Simulation summary

## pristine Cu(100), ordered monolayer of the alcohol C18H38O (R-OH → RO* + ½ H2, R = octadecyl), surface density 3.94 molecules per nm², 1 in each cell
rev-vdW-DF2 results
remark: not checked against measurements
energy of reaction per attached molecule starting from the unfunctionalised substrate and the gas (negative if downhill): -1.86 eV
areal reaction energy ΔE/A (uncoated surface and gas as reference, ΔE < 0 favorable): -7.3 eV/nm²
substrate workfunction (WF) before SAM deposition: 4.82 eV